DFT results

## dried amorphous SiO₂ substrate with exposed, strained silicon sites and 1.4 × 10¹⁴ free OH groups per cm², N atom (bonded to 2 C, and to Si of the surface) of intact adsorbed pyridine, surface concentration Γ = 0.69 nm⁻²
PBEsol ΔSCF on r2SCAN+rVV10 geometries results
remark: its lab check passed, but had no case like this; one small patch, and a learned potential made the glass; the surface is metastable, as it has a lower form
core-level N 1s binding energy (from the vacuum level of the adsorbate-free surface, calibrated to one measured line): 407.06 eV

## amorphous HfO2 with 6.7 OH per nm², MoF6 adsorbed, 1.19 nm² cell
r2SCAN+rVV10 results
remark: includes a rearrangement of the surface; one patch of a glass that a learned potential made
change in the cell's dipole moment on adsorption (positive if its positive end points outward): -0.25 e Å
zero-point correction to the adsorption energy: 0.09 eV
harmonic entropy of adsorption (250 °C, 1 bar): -181 J/(mol K)

## ZnInGaO4 (R3m), Fe on Zn's site, ordered model, charge +1, 5 unpaired electrons, no free-carrier scattering, 1e20 defects/cm³, averaged over directions
PBEsol (partly with r2SCAN force constants) + T-matrix and Boltzmann transport results
remark: the same calculation in r2SCAN missed its lab check on dopants that give free carriers; leaves out scattering by the defect's spin or reorientation; the real, disordered material conducts heat much less well
lattice thermal conductivity at 300 K (with only the defect's mass change): 23.1 W/(m K)

## Ru(0001) with 1 ML of H in fcc sites, N atom (bonded to 2 C and Hf; N-C 1.45 Å, N-Hf 2.14 Å) of intact adsorbed Hf(NMe2)4, surface concentration Γ = 0.99 nm⁻²
r2SCAN on r2SCAN+rVV10 geometries results
remark: partly dissociated, with a bond stretched by over 18%; a bond of the surface opens
Bader charge of N (ground state): -1.23 e
Bader charge of N (with the core hole, counting its charge): -1.19 e
adsorbate's gain of Bader electrons with the core hole (which overstates the charge transfer): 0.56

## H/Si(110) surface, H-covered everywhere but the reaction site, reaction GeH3* → GeH* + H2(g) (elimination from an adsorbed fragment; the group's H leaves with one of its own H atoms) at two bonded surface atoms (Si-GeH3 and Si-H), surface cell area 1.25 nm²
r2SCAN+rVV10 results
remark: the saddle covers only part of the step; the surface rearranged as it relaxed
H-H distance at the transition state (a bond that the reaction forms): 1.12 Å
Ge-H distance at the transition state (a bond that the reaction breaks, shorter of two): 1.66 Å
Ge-H distance at the transition state (a bond that the reaction breaks, longer of two): 1.74 Å
lower bound on the transition state's imaginary frequency: 969 cm-1

## isolated slab with 8 metal-atom layers built from bulk ferroelectric Pca21 ZrO₂ in the (101) orientation, polar axis ∥ c, 1 (O → 2 F)/37 Å² on each face, +/− faces defined by as-cut P
r2SCAN on r2SCAN+rVV10 geometries results
remark: not checked against measurements; the film left that phase as it relaxed, and what it became depends on the search
excess energy per surface area (mean of both faces, relative to the crystal and free HF and H2O at 0 K): 0.309 J/m²
energy relative to the bulk monoclinic (P21/c) phase and free HF and H2O at 0 K: 139.2 meV per cation
energy change from the bare film (per O replaced by 2 F, taking up HF and giving off H2O, negative if favorable): -3.686 eV
vacuum level at the polarization's positive face minus that at its negative face: 0.00 eV

## bilayer α-In₂Se₃ with oppositely polarized layers (tetrahedral sides inward) in AcBbA BcCaB registry, atomic planes listed from the bottom, A/B/C for anions and a/b/c for cations
rev-vdW-DF2 with spin-orbit coupling results
remark: not checked against measurements; a layer's own planes slip at some shifts, so it may keep its form only by symmetry
mean electrostatic potential at the upper layer's atoms minus the lower's: -10.9 mV

## GaMe3 adsorbed on amorphous Al2O3 with 7.2 F per nm², coverage 0.90 per nm², intact
r2SCAN+rVV10 results
remark: one small patch, and a learned potential made the glass; the surface is metastable, as it has a lower form; at best metastable, as a reacted form is lower in r2SCAN+rVV10; a bond of the surface opens
shortest bond from adsorbate Ga to surface O: 2.16 Å
shortest bond from adsorbate C to surface Al: 2.09 Å
largest change in Ga-C bond length on adsorption: 0.237 Å

## gas-phase dissociative electron attachment e⁻ + SiMeI2 → SiI2 + CH3⁻
r2SCAN-D4//ωB97X-D3(BJ) results
remark: not checked against measurements
thermochemical threshold energy at 0 K: 2.29 eV

## bixbyite In₂O₃, substitutional Ru on the In site, charge +2, spin 3/2, on the In site with 6 O at a mean 2.18 Å, about S6 symmetry, nucleus: Ru with 6 O at 1.96 to 1.97 Å, part of the defect and with the most spin
PBEsol on HSE06 geometries results
remark: not checked against measurements
quadrupole coupling eQVzz/h of ¹⁰¹Ru: 40.1 MHz

## Σ3 [1-10] (22-1)/(001) asymmetrical tilt grain boundary in bcc niobium
r²SCAN results
radius of the largest interstitial hole, to the nearest nucleus: 2.04 Å

## perovskite KNbO3, (001) film at +2% biaxial strain, space group Amm2, pseudocubic axes a ≤ b, single domain at 0 K and fixed strain
LDA results
remark: the same calculation in r2SCAN+rVV10 missed its lab check; the cell is polar, so this may be a frozen ferroelectric's response
mean static permittivity: 43.5
static permittivity normal to the film: 78.3
static permittivity along a: 26.0
static permittivity along b: 26.1
static permittivity along c: 78.3